Simulation summary

| Formula | Space group | Case | Method | Remark | Result |
|---|---|---|---|---|---|
| BrCa₂LiO₂ | R-3m | - | HISS+SOC | - | theoretical E_gap 5.02 eV |
| AlPTeZn | R3m | - | PET-OMat-S (machine-learned potential) | - | C44 23.96 GPa; ν (Hill average) 0.283; longitudinal sound speed in the polycrystalline material 4.865 km s⁻¹; transverse wave speed c_T in a polycrystalline solid 2.677 km s⁻¹; Debye temperature from elastic constants 305.1 K |
| Zr3Co | Cmcm | +2.25% shear strain between [010] and [001] | HSE06 | - | theoretical E_gap 0.00 eV |
| AsClI₂Mg₂Zn | Pm | - | PBEsol | doubtful | hole conductivity effective mass (directional harmonic mean) 0.375 m_0 |
| AlAsGa₂Sb₂ | I-4m2 | - | HSE06 | - | lowest Γ-point phonon frequency excluding acoustic modes (imaginary reported as negative) 60.19 1/cm |
| N₃NbV₅ | Cm | - | r2SCAN | - | mean nearest-neighbour (NN) distance of niobium for a coordination number of 3 2.104 Å; mean nearest-neighbour (NN) distance of vanadium for a coordination number of 3 2.000 Å |
| antimony sulfide bromide | C2/m | - | HSE06+D3 | without LO-TO splitting | highest phonon wavenumber at q = 0 (without LO–TO splitting) 339 1/cm |
| CoFe₂Ni₂Pt | P4mm | - | HISS | doubtful: the cell isn't fully relaxed | theoretical E_gap 0.00 eV |